Calculated properties

* GeSiO4 (space group #31): DFT (r2SCAN) average electron effective mass 0.40 m_e
* Ga4TeSeS2 (space group #156), +1.6% biaxial strain in the (0001) plane: PBE+D3(BJ) (remark: doubtful: the gap is so narrow that the bands may be inverted) average electron effective mass 0.11 m_e
* PbB2SiO6 (space group #148): PW91 average electron effective mass 1.38 m_e
* Zn4InScO7 (zinc indium scandium oxide) (space group #194): DFT-PBE average electron effective mass 0.21 m_e
* Mg2Cd2ZnHgTe6 (space group C2), +1% biaxial strain in the (100) plane: DFT (r2SCAN) average electron effective mass 0.12 m_e
* trigonal Se (space group P3121): r2SCAN+D3(BJ) average electron effective mass 0.22 m_e
* MoSeS (space group #164), +1.6% biaxial strain in the (0001) plane, other dimensions held: GFN1-xTB (tight binding) (remark: doubtful: it relaxed to a cell whose proportions differ from the given one's by over 8%) average electron effective mass 0.79 m_e
* TiSiC2 (space group P63mc): DFT-PBEsol average electron effective mass 0.65 m_e
* thortveitite (Sc2Si2O7) (space group C2/m), +2% biaxial strain in the (001) plane, other dimensions held: DFT-PBEsol average electron effective mass 2.00 m_e
* Li2PbMgP2O8 (space group P-3), +1.6% uniaxial strain along [11-20], other dimensions held: DFT-PBE (remark: doubtful) average electron effective mass 0.72 m_e
* HfZrO4 (hafnium zirconium oxide) (space group #88): DFT-PBE average electron effective mass 0.87 m_e
* RbNa5S6 (rubidium sodium sulfide) (space group #38), -1.5% biaxial strain in the (010) plane: DFT (LDA) average electron effective mass 0.32 m_e
* 24R-SiC, -0.5% biaxial strain in the (0001) plane: GFN1-xTB (tight binding) average electron effective mass 0.59 m_e [experiment: unstrained SiC (α, wurtzite, P63mc): electron mass = 0.6 m_e]
* LiAuTa2O6 (lithium gold tantalum oxide) (space group #146): DFT (r2SCAN) average electron effective mass 1.07 m_e
* WMo3S6Se2 (space group #6), +0.5% uniaxial strain along [010]: GFN1-xTB (tight binding) (remark: doubtful: it relaxed to a cell whose proportions differ from the given one's by over 8%) average electron effective mass 0.89 m_e
* Ga5AlAs6 (gallium aluminum arsenide) (space group #156), +1.6% uniaxial strain along [1-100]: GLLB-SC average electron effective mass 0.03 m_e